Computed values

crystal	symmetry	functional	remark	magnetic moment [μB/atom]
InVO$_4$	P$\bar{1}$	r²SCAN	-	0.00
HfFe	Pm$\bar{3}$m	r²SCAN	-	0.00
CdMnTe2	R3m	r2SCANh	-	0.00
Mn$_2$ZnC	P6$_3$/mmc	r²SCAN	the magnetic order is undecided	0.00
Al2Se2S	Imm2	r²SCAN	-	0.00
TmMnSi	Pnma	r²SCAN	4f moments left out	0.00
AgCu$_3$Se$_3$	R$\bar{3}$	r²SCAN	-	0.00
weberite-type Ca$_2$Sb$_2$O$_7$	-	r²SCAN	-	0.00
LuCrO3	Pnma	HSE06	-	0.00
CoP	Pnma	r²SCAN	-	0.14
In2AsP	P-4m2	HSE06	-	0.00
Li3TbTe3	R-3	r2SCAN+rVV10	4f moments left out	0.00
LiAu$_2$Bi	Cmcm	r2SCAN+rVV10	-	0.00
Nb$_6$Mo$_5$Rh	Immm	r²SCAN	-	0.00
MgPt$_3$Ga$_2$	P6$_3$/mmc	r²SCAN	-	0.00
Mg3N2	Pn-3m	r²SCAN	-	0.00
Co$_7$O$_2$(AsO$_6$)(AsO$_4$)	Imma	r2SCAN+U	-	0.00
NaTi$_4$Te$_8$	R$\bar{3}$m	r2SCAN+rVV10	the magnetic order is undecided	0.09
Pt$_5$SiSb	P4/mmm	r²SCAN	-	0.00
MnTi$_2$S$_6$	P$\bar{3}$m1	HSE06	the magnetic order is undecided	0.00
Ni$_5$CoS$_8$	R$\bar{3}$m	r²SCAN	-	0.00
MgCl$_6$	P$\bar{1}$	r²SCAN	-	0.00
tetragonal InTe	I4/mcm	r2SCAN+rVV10	-	0.00
Ti$_3$NbAl$_2$	P$\bar{3}$m1	r²SCAN	the magnetic order is undecided	0.02